Si₄CGe₃ (No. 6), +1.2% uniaxial strain along [001] by DFT (PBE) -> energy relative to the unstrained structure 1.669 meV atom⁻¹, uniaxial stress (+ tensile, − compressive) 2.442 GPa
2H-AgGaO₂, -1.2% biaxial strain in the (0001) plane by PET-MAD-S 1.6+D3(BJ) (machine-learned potential) -> energy relative to the unstrained structure 3.502 meV atom⁻¹, average in-plane stress (σxx + σyy)/2 (tensile > 0) -4.057 GPa
CaB₂PtO₆ (No. 148), +1.5% biaxial strain in the (10-10) plane, other dimensions held by SevenNet-l3i5 (machine-learned potential) -> energy relative to the unstrained structure 4.064 meV atom⁻¹, average in-plane stress (σxx + σyy)/2 (tensile > 0) 3.789 GPa
GeSi₃O₈ (No. 47), +2.25% shear strain between [001] and [100] by SevenNet-l3i5 (machine-learned potential) -> energy relative to the unstrained structure 2.256 meV atom⁻¹, τ 3.818 GPa
Hf₂ZrCN₂ (No. 5), +2.4% biaxial strain in the (001) plane, other dimensions held by SevenNet-0 (machine-learned potential) -> energy relative to the unstrained structure 22.69 meV atom⁻¹, average in-plane stress (σxx + σyy)/2 (tensile > 0) 11.82 GPa
hexagonal GaP, +2% biaxial strain in the (10-10) plane by vdW-DF-cx -> energy relative to the unstrained structure 8.607 meV atom⁻¹, average in-plane stress (σxx + σyy)/2 (tensile > 0) 3.255 GPa
BiNiO₃ (No. 161), +1.6% biaxial strain in the (0001) plane by MACE-MPA-0 (machine-learned potential) (remark: doubtful: it relaxed to a cell whose proportions differ from the given one's by over 8%) -> energy relative to the unstrained structure 5.310 meV atom⁻¹, average in-plane stress (σxx + σyy)/2 (tensile > 0) 4.197 GPa
CoPtNi₂Si₄ (No. 6), +1% biaxial strain in the (010) plane by PET-OMat-S (machine-learned potential) -> energy relative to the unstrained structure 0.994 meV atom⁻¹, average in-plane stress (σxx + σyy)/2 (tensile > 0) 1.262 GPa